Calculations on Bi on Si's site next to Te on Si's site in diamond cubic Si (Fd-3m) (charge 0, spin 1/2, about C3v symmetry, nucleus: Si with 4 Si at 2.35 to 2.36 Å, 3.87 Å from the atom with the most spin, mean of 3 alike) with DD-PBE0 on HSE06 geometries (remark: probably depends on the cell's size; the isotropic part lacks core polarization) yield a ²⁹Si isotropic hyperfine coupling constant of -6.35 MHz and an A_dip(²⁹Si) (A∥ = A_iso + 2A_dip) of -0.78 MHz.